Calculated properties

Q: What does r2SCAN+rVV10 give for the reaction SiH2* → SiH* + H* (decomposition of an adsorbed fragment; the group's H moves to a surface Ge atom that is bonded to its site) bridging neighbouring atoms of two dimers in one row (Si and Si) on otherwise clean Si0.5Ge0.5(001)-2×1, strained to the lattice of Si (−2.0%) (2.36 nm² cell) (remark: one random arrangement of the alloy; the reference surface relaxed to a lower form)?
A: The R(H-Ge) in the transition-state geometry, new bond is 1.69 Å, the d(Si–H) at the TS (bond cleaved) is 2.02 Å and the lower bound on the imaginary mode frequency at the first-order saddle point is 570 1/cm.